Compound; Space group; Case; Functional; Remark; Result; observed
Y2CoRu3P4; C222; +2% biaxial strain in the (001) plane; r²SCAN+SOC; -; density of states within about 0.2 eV of the Fermi energy 0.500 states/eV per atom; -
ScMo2Si2; P4/mbm; -; r²SCAN+SOC; -; density of states within about 0.2 eV of the Fermi energy 0.678 states/eV per atom; -
2H-tantalum ditelluride; P63/mmc, no. 194; -; DFT-LDA; -; density of states within about 0.2 eV of the Fermi energy 0.880 states/eV per atom; -
Mo2AuC; R-3m; -; r2SCAN meta-GGA; -; "density of states within about 0.2 eV of the Fermi energy 0.608 states/eV per atom; mean carrier speed at the Fermi energy 4.219 10⁵ m/s; direction-averaged ωp 4.815 eV; ħω_p,ab 4.691 eV; free-carrier plasma energy in the c direction 5.054 eV; direction-averaged ρλ 9.951 10⁻¹⁶ Ω m²"; -
Zr2TiCu; P4/mmm; +3% biaxial strain in the (100) plane; SCAN; -; "density of states within about 0.2 eV of the Fermi energy 0.786 states/eV per atom; mean carrier speed at the Fermi energy 2.780 10⁵ m/s"; -
monoclinic HfZrMo2Si2; Cm, no. 8; -; r2SCAN meta-GGA; -; "density of states within about 0.2 eV of the Fermi energy 0.538 states/eV per atom; direction-averaged ωp 2.294 eV; direction-averaged ρλ 29.88 10⁻¹⁶ Ω m²"; -
cubic W6PtAl; Pm-3, no. 200; -; HSE06 hybrid DFT; -; "density of states within about 0.2 eV of the Fermi energy 0.266 states/eV per atom; Hill-averaged shear modulus GH 162.1 GPa; polycrystalline Young's modulus (Hill) 412.9 GPa; second-order elastic constant C11 620.4 GPa; second-order elastic constant C12 146.0 GPa; second-order elastic constant C44 125.1 GPa"; -
orthorhombic TaCu; Pnma, no. 62; fixed TaIr cell; rev-vdW-DF2; -; density of states within about 0.2 eV of the Fermi energy 0.975 states/eV per atom; -
orthorhombic RuSbAs; Pmn21, no. 31; fixed NiSbAs cell; HSE06 hybrid DFT; -; density of states within about 0.2 eV of the Fermi energy 0.543 states/eV per atom; -
CrMn2Ni; Fm-3m; +3.6% biaxial strain in the (001) plane, other dimensions held; DFT-LDA; doubtful; "density of states within about 0.2 eV of the Fermi energy 1.170 states/eV per atom; mean carrier speed at the Fermi energy 1.856 10⁵ m/s; electron spin polarization in an energy window around EF -61.97 %; maximum local spin moment 2.181 Bohr magnetons; ΔE vs. the undeformed cell 35.51 meV atom⁻¹; mean in-plane normal stress in the tension-positive convention 14.08 GPa"; -
tetragonal YNiHgGe2; I-4m2, no. 119; -; HISS; -; density of states within about 0.2 eV of the Fermi energy 0.175 states/eV per atom; -
tetragonal RhCu3; I4/mmm, no. 139; -; GGA-PBEsol; -; "density of states within about 0.2 eV of the Fermi energy 0.696 states/eV per atom; mean carrier speed at the Fermi energy 2.253 10⁵ m/s; direction-averaged ρλ 17.34 10⁻¹⁶ Ω m²; in-plane ρλ product 14.28 10⁻¹⁶ Ω m²; ρλ product along [001] 30.38 10⁻¹⁶ Ω m²"; -
hexagonal HgMoN2; P63mc, no. 186; -; AM05; -; density of states within about 0.2 eV of the Fermi energy 0.208 states/eV per atom; -
monoclinic RhPt5; C2/m, no. 12; -; r2SCAN meta-GGA; -; density of states within about 0.2 eV of the Fermi energy 1.777 states/eV per atom; -
TiIrPtNi; Pmmm; -; r²SCAN+rVV10; doubtful: the cells may be in different spin or electronic states, so their differences needn't come from the stated change; "density of states within about 0.2 eV of the Fermi energy 0.749 states/eV per atom; mean carrier speed at the Fermi energy 2.868 10⁵ m/s"; -
trigonal In2AlP3; P-3m1, no. 164; -1% isotropic strain within the (0001) plane; HSE06 hybrid DFT; -; density of states within about 0.2 eV of the Fermi energy 0.394 states/eV per atom; -
cubic CaHgNi4; F-43m, no. 216; -; OFR2; -; "density of states within about 0.2 eV of the Fermi energy 1.180 states/eV per atom; electron spin polarization in an energy window around EF -8.95 %; maximum local spin moment 0.077 Bohr magnetons"; -
Nb2Cr3Mo; R-3m; -0.5% biaxial strain in the (0001) plane; AM05; -; density of states within about 0.2 eV of the Fermi energy 1.189 states/eV per atom; -
monoclinic chromium gallium carbide; C2/m, no. 12; -; GGA-PBEsol; doubtful: it relaxed to a cell whose proportions differ from the given one's by over 8%; "density of states within about 0.2 eV of the Fermi energy 0.819 states/eV per atom; mean carrier speed at the Fermi energy 2.371 10⁵ m/s; electron spin polarization in an energy window around EF -14.69 %; Hill-averaged shear modulus GH 75.80 GPa; polycrystalline Young's modulus (Hill) 200.2 GPa; second-order elastic constant C11 314.9 GPa"; -
Cu3Au-type VPt3; -; -1% strain applied along the [111] axis; HSE06 hybrid DFT; -; "density of states within about 0.2 eV of the Fermi energy 0.462 states/eV per atom; electron spin polarization in an energy window around EF 50.27 %; maximum local spin moment 1.929 Bohr magnetons; ΔE vs. the undeformed cell 1.423 meV atom⁻¹; uniaxial stress (tension positive) -3.365 GPa"; unstrained VPt3 (phase not stated): ordered moment 1 μB (for V, 1.7 K, atomically ordered)
MoPt6Zn; P4/mmm; -; HSE06 hybrid DFT; -; "density of states within about 0.2 eV of the Fermi energy 0.433 states/eV per atom; Hill-averaged shear modulus GH 98.11 GPa; polycrystalline Young's modulus (Hill) 261.0 GPa; second-order elastic constant C11 347.9 GPa; second-order elastic constant C12 225.3 GPa; second-order elastic constant C13 205.5 GPa"; -
tetragonal MgLa3Y2; P4/mmm, no. 123; +0.75% strain applied along the [110] axis; r2SCAN meta-GGA; doubtful: it relaxed to a cell whose proportions differ from the given one's by over 8%; "density of states within about 0.2 eV of the Fermi energy 1.404 states/eV per atom; ΔE vs. the undeformed cell 0.057 meV atom⁻¹; uniaxial stress (tension positive) 0.175 GPa"; -
cubic SrScIr4; F-43m, no. 216; -; r2SCAN meta-GGA; -; "density of states within about 0.2 eV of the Fermi energy 0.874 states/eV per atom; Hill-averaged shear modulus GH 51.72 GPa; polycrystalline Young's modulus (Hill) 142.6 GPa; second-order elastic constant C11 243.1 GPa; second-order elastic constant C12 171.9 GPa; second-order elastic constant C44 66.42 GPa"; -
orthorhombic Hf2Nb2CN; Cmmm, no. 65; -; optB88-vdW; -; density of states within about 0.2 eV of the Fermi energy 0.491 states/eV per atom; -
tetragonal Ti2WIn; P4/mmm, no. 123; -; HSE03+SOC; -; "density of states within about 0.2 eV of the Fermi energy 0.489 states/eV per atom; mean carrier speed at the Fermi energy 4.068 10⁵ m/s; Hill-averaged shear modulus GH 72.40 GPa; polycrystalline Young's modulus (Hill) 186.6 GPa; second-order elastic constant C11 253.6 GPa; second-order elastic constant C12 112.4 GPa"; -
hexagonal Hf3VN4; P-6m2, no. 187; -; HSE12s; -; density of states within about 0.2 eV of the Fermi energy 0.394 states/eV per atom; -
Sn2Cd3S2Te3; C2/m; on the lattice of Sn2Ge3S2Te3; rVV10; -; density of states within about 0.2 eV of the Fermi energy 0.141 states/eV per atom; -
cubic PdCuZn2; Fm-3m, no. 225; fixed PdCuAl2 cell; AM05; -; "density of states within about 0.2 eV of the Fermi energy 0.310 states/eV per atom; mean carrier speed at the Fermi energy 11.14 10⁵ m/s"; -
NbMo2Al; Ama2; on the lattice of WMo2Al; WC; -; density of states within about 0.2 eV of the Fermi energy 0.675 states/eV per atom; -
Ca2Zn3; P-3m1; -; PBEsol+D3(BJ); -; density of states within about 0.2 eV of the Fermi energy 0.625 states/eV per atom; -
rhombohedral CdSnSeTe; R-3m, no. 166; fixed PbSnSeTe cell; GGA-PBEsol; -; density of states within about 0.2 eV of the Fermi energy 0.122 states/eV per atom; -
rhombohedral Ru2Pt3; R-3m, no. 166; +1.6% isotropic strain within the (0001) plane; DFT-LDA; -; density of states within about 0.2 eV of the Fermi energy 1.133 states/eV per atom; -